{"formula": "Mo((CH3)3CN)2(N(CH3)2)2* → Mo((CH3)3CN)2(CH3NCH2)(N(CH3)2)* + H* on Mo(321) at an O precoverage of 7.8 nm⁻²", "case": "in-plane cell area 1.67 nm²", "xc": "r2SCAN+rVV10//rev-vdW-DF2", "remark": "the same calculation in rev-vdW-DF2 missed its lab check on clean surfaces' barriers; the layer rearranges into a higher form than its reference, and a lower one may exist; the clean surface's value is doubtful", "transition-state destabilisation relative to the clean surface, both energies referenced to the gas (positive = less stable) [eV]": 2.43}
{"formula": "conversion of adsorbed CH3OH to adsorbed CH3O plus adsorbed hydrogen on Ru(0001) covered beforehand by 1.3 hfac per nm²", "case": "1.59 nm² cell, hfac: hexafluoroacetylacetonate", "xc": "rev-vdW-DF2", "remark": "this method missed its lab check on clean surfaces' barriers; the barrier may be too high, as the path starts above the reactants' lowest state; the clean surface's cell may differ in width", "transition-state destabilisation relative to the clean surface, both energies referenced to the gas (positive = less stable) [eV]": -0.01}